Computed values

With harmonic transition-state theory on optB88-vdW//rev-vdW-DF2, we obtain for SiCl₄* → SiCl₃* + Cl* over Ni/Si-terminated NiSi(111) carrying 1.9 dmap/nm² (1.54 nm² cell, dmap: 1-dimethylamino-2-propoxide) (remark: the same calculation in rev-vdW-DF2 missed its lab check on clean surfaces' barriers; the layer has a lower arrangement that the search missed; DFT didn't follow the whole path; may be too fast, as any rise to the separated fragments isn't counted) a log10 of the forward rate constant in s⁻¹ (200 °C) of 8.3, a log10 of the forward rate constant in s⁻¹ (300 °C) of 9.0, a log10 of the forward rate constant in s⁻¹ (400 °C) of 9.5 and a log10 of the reaction probability per collision from the gas (300 °C, if the layer doesn't block it) of -1.7.